DFT results

Mo1 Ru3 Y2 in R-3m by r²SCAN (remark: metallic, and in good metals electrons carry most of the heat) -> B/G 3.48, longitudinal sound velocity 5.10 km s⁻¹, shear-wave speed cs 2.32 km s⁻¹, average elastic wave velocity vm 2.62 km s⁻¹, Debye temperature θD 296 K, amorphous limit of the lattice thermal conductivity 0.78 W/(m K)
Hf3 N8 Sc1 Zr3 in R-3m by r²SCAN (remark: metallic, and in good metals electrons carry most of the heat) -> B/G 1.39, longitudinal sound velocity 7.43 km s⁻¹, shear-wave speed cs 4.51 km s⁻¹, average elastic wave velocity vm 4.98 km s⁻¹, Debye temperature θD 643 K, amorphous limit of the lattice thermal conductivity 1.7 W/(m K)
La2Rh3IrP4 in P-4m2 by r²SCAN (remark: metallic, and in good metals electrons carry most of the heat) -> B/G 2.16, longitudinal sound velocity 5.52 km s⁻¹, shear-wave speed cs 2.95 km s⁻¹, average elastic wave velocity vm 3.30 km s⁻¹, Debye temperature θD 382 K, amorphous limit of the lattice thermal conductivity 0.96 W/(m K)
O6 P2 V1 in C2/c by r2SCAN+U -> B/G 1.62, longitudinal sound velocity 7.01 km s⁻¹, shear-wave speed cs 4.08 km s⁻¹, average elastic wave velocity vm 4.53 km s⁻¹, Debye temperature θD 594 K, amorphous limit of the lattice thermal conductivity 1.6 W/(m K)